K2LiGaF6 (space group Fm-3m), at a pressure of 7.5 GPa by PBEsol+D3(BJ) (remark: doubtful) -> direction-averaged hole mass mh (harmonic mean) 2.321 m0
ordered Sc0.8Ga0.2N (space group I4/m) by GGA-PBEsol -> direction-averaged hole mass mh (harmonic mean) 0.384 m0
InGa2Al3Sb6 (space group R3) by MS1 -> direction-averaged hole mass mh (harmonic mean) 0.107 m0
Sn3P4 (space group P-43m), -0.8% biaxial strain in the (111) plane by GGA-PBEsol -> direction-averaged hole mass mh (harmonic mean) 0.358 m0, median of the energy distribution of optical transitions 2.986 eV, strain energy per atom 1.222 meV per atom, mean biaxial stress (tension positive) -0.887 GPa
Pb3MgSe4 (space group R-3m), -1.5% uniaxial strain along [1-100] by r²SCAN -> direction-averaged hole mass mh (harmonic mean) 0.176 m0, strain energy per atom 1.156 meV per atom, uniaxial stress σ (positive in tension) -0.884 GPa
Rb2HgSnSe4 (space group I-42m), using the K2HgSnSe4 cell parameters by GGA-PBEsol -> direction-averaged hole mass mh (harmonic mean) 0.589 m0, G_Hill 14.57 GPa, Young's modulus (Voigt–Reuss–Hill average) 37.52 GPa, elastic constant C11 49.76 GPa, elastic constant C12 17.43 GPa
anti-Ruddlesden–Popper Ca4As2O (space group I4/mmm), -1.5% equibiaxial strain in (100) by r²SCAN -> direction-averaged hole mass mh (harmonic mean) 0.397 m0, strain energy per atom 5.203 meV per atom, mean biaxial stress (tension positive) -2.406 GPa
Ga2Al5P4As3 (space group R3m), +1% equibiaxial strain in (10-10) by r²SCAN -> direction-averaged hole mass mh (harmonic mean) 0.265 m0, strain energy per atom 2.239 meV per atom, mean biaxial stress (tension positive) 1.698 GPa
Ag2HfS2Se (space group C2/m), uniaxially strained by -1% along [010] by GGA-PBEsol -> direction-averaged hole mass mh (harmonic mean) 0.533 m0, strain energy per atom 0.448 meV per atom, uniaxial stress σ (positive in tension) -0.631 GPa
Sr2Ca2Sb2Se (space group I4/mmm) by GGA-PBEsol -> direction-averaged hole mass mh (harmonic mean) 0.289 m0
BaSrInVO6 (space group F-43m) by optB88-vdW (remark: doubtful) -> direction-averaged hole mass mh (harmonic mean) 1.270 m0
KLaO2 (space group P6_3/mmc) by r²SCAN (remark: doubtful) -> direction-averaged hole mass mh (harmonic mean) 1.831 m0
CsSrCO3F (space group P-6m2), -2% equibiaxial strain in (11-20) by LDA (remark: doubtful) -> direction-averaged hole mass mh (harmonic mean) 2.041 m0
ZnBr2 (space group I-42d) by r²SCAN -> direction-averaged hole mass mh (harmonic mean) 0.941 m0
C14H12Br4 (space group P-1), at a pressure of 1.5 GPa by r2SCAN+D3(BJ)-ATM -> direction-averaged hole mass mh (harmonic mean) 1.301 m0
Ba2SnZr3O9 (space group P4/mmm) by r²SCAN (remark: doubtful) -> direction-averaged hole mass mh (harmonic mean) 1.704 m0
MgMnSe2 (space group P-4m2), +2% biaxial (001) strain at constant perpendicular cell length by GGA-PBEsol -> direction-averaged hole mass mh (harmonic mean) 0.345 m0, maximum local spin moment 4.303 μ_B, magnetocrystalline anisotropy K per atom (K > 0 for an easy axis) 0.025 meV per atom, MAE per unit volume (positive for easy-axis anisotropy) 0.154 MJ/m³, orbital magnetic moment μL of the most magnetic species 0.012 μ_B, strain energy per atom 6.588 meV per atom
Rb2LaReN4 (space group I-4), on the lattice of K2LaReN4 by GGA-PBEsol (remark: doubtful) -> direction-averaged hole mass mh (harmonic mean) 2.485 m0
Ba2La2O5 (space group P4/mmm) by TM (remark: doubtful) -> direction-averaged hole mass mh (harmonic mean) 1.028 m0
indium gallium zinc oxide (InGaZnO4) (space group R3m), -3% equibiaxial strain in (11-20) by GAM (remark: doubtful) -> direction-averaged hole mass mh (harmonic mean) 1.263 m0
C3H9ClSi (space group P2_1/m), +3% equibiaxial strain in (100) by rVV10 (remark: doubtful) -> direction-averaged hole mass mh (harmonic mean) 2.126 m0
RbNaCu2H4 (space group F-43m) by r²SCAN -> direction-averaged hole mass mh (harmonic mean) 0.591 m0
BaCdTiSe4 (space group P2_1/m) by EV93 -> direction-averaged hole mass mh (harmonic mean) 1.231 m0
PbMg5Se6 (space group C2/m) by r²SCAN -> direction-averaged hole mass mh (harmonic mean) 0.649 m0, G_Hill 38.53 GPa, Young's modulus (Voigt–Reuss–Hill average) 95.99 GPa, VRH Poisson's ratio 0.246, aggregate compressional wave velocity VP 4.763 km s⁻¹
Hf4ZrS5Se5 (space group P3m1) by r2SCAN+D3(BJ) -> direction-averaged hole mass mh (harmonic mean) 0.285 m0
RbAg2AuSe2 (space group C2/m) by r²SCAN -> direction-averaged hole mass mh (harmonic mean) 0.533 m0
Al4Se4TeS (space group Pmm2) by r²SCAN -> direction-averaged hole mass mh (harmonic mean) 1.550 m0
Ba3As2S8 (space group P-3m1), -0.75% equibiaxial strain in (0001) by BLYP -> direction-averaged hole mass mh (harmonic mean) 0.747 m0
Li3NbS2Se2 (space group Cmm2) by SOGGA (remark: doubtful) -> direction-averaged hole mass mh (harmonic mean) 1.738 m0
SiGe11 (space group C222) by GGA-PBEsol (remark: doubtful: the gap is so narrow that the bands may be inverted) -> direction-averaged hole mass mh (harmonic mean) 0.035 m0
Cs3AlF6 (space group I4/m) by HSE (remark: doubtful) -> direction-averaged hole mass mh (harmonic mean) 7.314 m0
Pb2CdSn3S6 (space group C2/m) by LDA (remark: doubtful: the gap is so narrow that the bands may be inverted) -> direction-averaged hole mass mh (harmonic mean) 0.152 m0